At the PBE level, TiSiC2 (space group P3m1) shows a formation enthalpy of -0.2 eV/atom.

According to LDA, AuGaCl₄ (space group C2/m, No. 12) (remark: doubtful: it includes the strain energy of another functional's geometry) has a formation enthalpy of -0.8 eV/atom.

According to PBE, ordered Hf₀.₂₅Ti₀.₇₅O₂ (space group Immm, No. 71) has a formation enthalpy of -3.1 eV/atom.

According to PBE, MgGeSSe (space group R3m, No. 160) has a formation enthalpy of -0.7 eV/atom.

According to PBE, MgCd₂ZnTe₄ (space group P3m1, No. 156) (remark: doubtful: it includes the strain energy of another functional's geometry) has a formation enthalpy of -0.5 eV/atom.

According to PBEsol, Al4AsSb3 (space group Amm2) has a formation enthalpy of -0.2 eV/atom.

At the PBE level, Ti₃VB₄ (space group Pm, No. 6) shows a formation enthalpy of -0.8 eV/atom.

In the lab, AgCl (Fm-3m) shows a formation enthalpy of -127 kJ/mol, or -0.6581 eV/atom (298.15 K). At the MACE-MPA-0+D3(BJ) (machine-learned potential) level, TlI-type AgCl shows a formation enthalpy of -0.5 eV/atom.